HSE06 with spin–orbit coupling run on MgMo2O7 (space group P21/c), electrons finished: Seebeck coefficient α for a doping density of 1e+18/cm³ at 900 K = -792 uV/K, Seebeck coefficient α for a doping density of 1e+19/cm³ at 900 K = -594 uV/K, Seebeck coefficient α for a doping density of 1e+20/cm³ at 900 K = -396 uV/K, Seebeck coefficient α for a doping density of 1e+21/cm³ at 900 K = -197 uV/K